{"formula": "m-HfO₂", "case": "N on the O site, charge +2, spin 1/2, on the O site with 3 Hf at a mean 2.08 Å, about C1 symmetry, nucleus: Hf with 7 O at 2.03 to 2.26 Å, 3.09 Å from the atom with the most spin", "xc": "PBEsol on HSE06 geometries", "remark": "the isotropic part lacks core polarization", "¹⁷⁷Hf Fermi contact hyperfine interaction [MHz]": 27.0, "¹⁷⁷Hf dipolar HFC A_dip (A∥ = A_iso + 2A_dip) [MHz]": 3.07}
{"formula": "HfSiO4", "sg": "I41/amd", "case": "N on O's site, charge 0, spin 1/2, about Cs symmetry, nucleus: Hf with 7 O at 2.11 to 2.31 Å and 1 N at 2.27 Å, 2.27 Å from the atom with the most spin", "xc": "PBEsol on HSE06 geometries", "remark": "the isotropic part lacks core polarization", "¹⁷⁷Hf Fermi contact hyperfine interaction [MHz]": -15.1, "¹⁷⁷Hf dipolar HFC A_dip (A∥ = A_iso + 2A_dip) [MHz]": -0.52}